Within DFT (PBE), CuIn [P6̄m2] is found to have a DOS within ~0.2 eV of E_F of 0.328 states/eV per atom.
Sc2InGa3N6 [Pm] (-1% biaxial strain in the (001) plane) was studied in DFT (PBEsol), where its hole eff. mass (directional harmonic avg.) equals 0.837 m_0, its energy relative to the unstrained structure equals 3.378 meV/atom and its average in-plane stress (σ_xx + σ_yy)/2 (tensile > 0) equals -4.979 GPa.